[r2SCAN+rVV10] hydroxylated (-111) surface of monoclinic ZrO₂ with 4.5 bridging OH groups per nm², surface Zr atom (bonded to 6 O, and to Cl of the adsorbate; 1.6 Å below the adsorbate-free surface's top heavy atom) beside reacted Cl2 (split into Cl (on Zr) and ClHO (with OH from the slab, on Zr)), adsorbed at a surface density of 0.75 × 10¹⁴ per cm² (remark: other products may be lower): minimum Zr–O bond length = 2.01 Å, largest bond length d(Zr–O) = 2.30 Å, bond length between surface Zr and adsorbate Cl = 2.86 Å